Simulation summary

gaseous Mn(EtCp)(OH), name: (ethylcyclopentadienyl)(hydroxo)manganese
functional: ωB97M-V//ωB97X-D3(BJ)
remark: spin-contaminated
contribution of carbon 2p atomic orbitals to the molecular orbital that loses an electron on vertical ionization: 80 %
contribution of manganese 3d atomic orbitals to the molecular orbital that loses an electron on vertical ionization: 13 %
RMS radius of the vertically ionized orbital: 1.9 Å

gaseous NbCl5(C2H4), name: pentachloro(ethylene)niobium
functional: ωB97M-V//ωB97X-D3(BJ)
contribution of carbon 2p atomic orbitals to the molecular orbital that loses an electron on vertical ionization: 55 %
contribution of chlorine 3p atomic orbitals to the molecular orbital that loses an electron on vertical ionization: 41 %
RMS radius of the vertically ionized orbital: 2.3 Å